First-principles data

When a tetragonal ordered In$_{0.8}$Al$_{0.2}$P(100) slab in #119 (4.1 Å thick) is calculated with r2SCAN, the VBM depth below vacuum is 5.64 eV. When a neutral Pd vacancy (VPd) (8-fold site) in monoclinic Pd$_{3}$Te$_{4}$ in #12 (periodic cell with 28 atoms) is calculated with HSE06, the electronic density of states near the Fermi level (within about 0.4 eV) is 0.434 states/eV per atom. We ran BEEF-vdW on a thin film exposing the (110) face of LaAu$_{2}$ (~8 Å thick, outermost Au replaced by Ag) and found that its E$_{vac}$ − E$_{F}$ is 3.52 eV. When a tetragonal Mg$_{2}$ZnN$_{2}$(110) slab in #139 (11.1 Å thick) is calculated with rev-vdW-DF2, the VBM depth below vacuum is 4.56 eV. When the (110) surface of HfFePtAl in F-43m (10.9 Å film) is calculated with r2SCAN, the E$_{surf}$ is 1.82 J/m2. We ran MACE-MPA-0 (machine-learned potential) on a neutral H interstitial defect (H$_\text{i}$) in hcp cadmium in #194 (supercell size: 36 atoms, reference: pure elements) and found that its formation energy is 0.73 eV. When a two-dimensional (2D) nanosheet of FePd$_{2}$O$_{6}$ is calculated with r2SCAN+rVV10, the highest spin magnetic moment among all atomic sites is 3.437 Bohr magnetons. When cubic MoWMnAl in #216 is calculated with r2SCAN (remark: doubtful), the volume per atom is 15.1 Å³/atom.